First-principles data

1. elementary step AlCl3* → AlCl2* + Cl* on RuAl(100) (Al termination) with acac pre-adsorbed at 2.5 per nm², 1.61 nm² cell, acac: acetylacetonate: RPBE//rev-vdW-DF2 (remark: the saddle has no imaginary mode on a rigid slab) activation barrier relative to the adsorbed reactant 0.32 eV
2. dissociation of adsorbed MoF5 into adsorbed MoF4 and F on Si-precovered Mo(110) (10.7 Si atoms per nm²), in-plane cell area 1.12 nm²: optB88-vdW//rev-vdW-DF2 (remark: the same calculation in rev-vdW-DF2 missed its lab check on clean surfaces' barriers; a ligand has nearly left the adsorbed molecule) activation barrier relative to the adsorbed reactant 0.04 eV
3. the reaction Ti(CH3)(Cp)* → Ti(Cp)* + CH3* on Si/Ti-terminated Ti5Si3(0001): rev-vdW-DF2 (remark: this method missed its lab check; the program warned about an electronic state) activation barrier relative to the adsorbed reactant 0.61 eV
4. decomposition of AlH2(CH3O)* to AlH2* + CH3O* on D0₂₃-structured (I4/mmm) ZrAl3(110) with Al termination: r²SCAN+rVV10//rev-vdW-DF2 (remark: the same calculation in rev-vdW-DF2 missed its lab check) activation barrier relative to the adsorbed reactant 0.78 eV, transition-state energy relative to the gas-phase reactant -2.00 eV
5. the reaction SiH3CH3* → SiH2CH3* + H* on Si-terminated NbSi2(10-12) precovered with 13.7 Si per nm², 1.53 nm² cell: rev-vdW-DF2 (remark: this method missed its lab check on clean surfaces' barriers; the layer has a lower arrangement that the search missed) activation barrier relative to the adsorbed reactant 0.65 eV, reverse activation energy relative to the separately adsorbed products 1.47 eV, transition-state energy relative to the gas-phase reactant 0.28 eV
6. adsorbed Al(CH3)3Cl → adsorbed Al(CH3)3 + adsorbed Cl on η2-CuAl(001) with Al/Cu termination, lattice axes labelled so that b < c < a: optB88-vdW//rev-vdW-DF2 (remark: the same calculation in rev-vdW-DF2 missed its lab check; the saddle has no imaginary mode on a rigid slab; an earlier saddle may be higher) activation barrier relative to the adsorbed reactant 0.18 eV
7. SiF3N(CH3)2(ads) → N(CH3)2(ads) + SiF3(ads) on Mo5Si3(110) with Si termination: optB88-vdW//rev-vdW-DF2 (remark: the same calculation in rev-vdW-DF2 missed its lab check; DFT didn't follow the whole path) activation barrier relative to the adsorbed reactant 0.41 eV, transition-state energy relative to the gas-phase reactant -0.18 eV
8. reaction AlH2(EtCp)* → AlH(EtCp)* + H* on Al-terminated Ni2Al3(10-11): optB88-vdW//rev-vdW-DF2 (remark: the same calculation in rev-vdW-DF2 missed its lab check; an adsorbate's ring lies on the surface, and has nearly left its metal) activation barrier relative to the adsorbed reactant 0.35 eV
9. reaction Al(dmap)(CH3)* → Al(dmap)* + CH3* on Al/Cu-terminated θ-CuAl2(101), dmap: 1-dimethylamino-2-propoxide: RPBE//rev-vdW-DF2 activation barrier relative to the adsorbed reactant 1.13 eV
10. SiH2Cl–Cl bond-breaking step SiH2Cl2* → SiH2Cl* + Cl* on Si-terminated CoSi2(111) with 3.6 CO nm⁻² preadsorbed, in-plane cell area 1.12 nm²: RPBE//rev-vdW-DF2 (remark: the reactant is unbound in this method, so this means little) activation barrier relative to the adsorbed reactant 1.08 eV
11. Ru(cyclohexa-1,3-diene)(CO)3_ads → Ru(CO)3_ads + cyclohexa-1,3-diene_ads on the (10-15) facet of ruthenium, chd: 1,3-cyclohexadiene: r²SCAN+rVV10//rev-vdW-DF2 (remark: the same calculation in rev-vdW-DF2 missed its lab check; the barrier may be far too high, as the path may not begin at the reactant's lowest pose; it probably has a faster way to split; DFT didn't follow the whole path) activation barrier relative to the adsorbed reactant 1.11 eV
12. Al(C2H5)F2(ads) → AlF2(ads) + C2H5(ads) on NiAl(100) with Al termination: r²SCAN+rVV10//rev-vdW-DF2 (remark: the same calculation in rev-vdW-DF2 missed its lab check) activation barrier relative to the adsorbed reactant 0.57 eV, transition-state energy relative to the gas-phase reactant -2.36 eV
13. the reaction W(C2H5)F* → WF* + C2H5* on W(110): rev-vdW-DF2 (remark: this method missed its lab check) activation barrier relative to the adsorbed reactant 0.75 eV
14. splitting of surface-bound HCOOH into surface-bound CHOH and O on the iridium (111) surface already carrying 1.9 ethylcyclopentadienyl ligands per square nanometer, in-plane cell area 1.61 nm²: r²SCAN+rVV10//rev-vdW-DF2 (remark: the same calculation in rev-vdW-DF2 missed its lab check on clean surfaces' barriers) activation barrier relative to the adsorbed reactant 0.66 eV, reverse activation energy relative to the separately adsorbed products 0.63 eV
15. reaction Ti(C6H6)* → Ti* + C6H6* on Si/Ti-terminated C54-TiSi2(131) (axes a < b < c): optB88-vdW//rev-vdW-DF2 (remark: the same calculation in rev-vdW-DF2 missed its lab check; a much lower path may exist; only an estimate, as no saddle converged) activation barrier relative to the adsorbed reactant 1.57 eV
16. elementary step CH2C(O)CHCCCH* + * → CH2C(O)CHCC* + CH* on Rh(100): rev-vdW-DF2 (remark: this method missed its lab check) activation barrier relative to the adsorbed reactant 0.79 eV